Calculated properties

| formula | space group | theory | result | measured |
|---|---|---|---|---|
| CuTaW2 | P4mm | r²SCAN | density of states N(E) averaged over approximately EF ± 0.2 eV 0.395 states/eV per atom; ⟨vF⟩ 3.836 10⁵ m/s; modulus of rigidity (Hill average) 107.0 GPa; polycrystalline Young's modulus (Hill) 281.0 GPa; elastic modulus C11 387.6 GPa; elastic modulus C12 198.1 GPa | - |
| niccolite (nickel monoarsenide) | - | GGA-PBEsol | unit-cell edge length a 3.599 angstrom; c 4.942 angstrom; density 8.004 g/cm^3; nearest-neighbor distance averaged over all atoms 2.418 angstrom; minimum first-shell distance around Ni 2.418 angstrom; largest Ni–ligand distance in the first coordination shell 2.471 angstrom | a = 3.602, c = 5.009 Å (nickeline), density = 7.8 g/cm³ (niccolite) |